First-principles data

Formula	Theory	Remark	Enthalpic barrier at 298 K from infinitely separated reactants along the singlet reaction path [kJ mol⁻¹]
the gas-phase protolysis Rh(CH2CHCHCH2)Cp + PH3 → Rh(CH2CHCHCH2)(PH2) + CpH	r2SCAN-D4//ωB97X-D3(BJ)	the same calculation in ωB97M-V missed its lab check on activation energies; the saddle lies below the separated products	89.7
gas-phase conversion of SnHCl to SnH₂ via protonolysis by H₂ with release of HCl	r2SCAN-D4//ωB97X-D3(BJ)	the same calculation in ωB97M-V missed its lab check on activation energies; the saddle lies below the separated products	92.1